monoclinic GaNi2S3 (Cc, monoclinic) | r²SCAN | total magnetic moment per atom 0.0 Bohr magnetons per atom
hexagonal Sn2InPt2 (P6_3/mmc, hexagonal) | r²SCAN | total magnetic moment per atom 0.0 Bohr magnetons per atom
rhombohedral Mg3Tl2Cl8 (R-3m, rhombohedral) | r²SCAN+rVV10 | total magnetic moment per atom 0.0 Bohr magnetons per atom
tetragonal Ni2CsSe2 (I4/mmm, tetragonal) | r²SCAN+rVV10 (remark: the magnetic order is undecided) | total magnetic moment per atom 0.5 Bohr magnetons per atom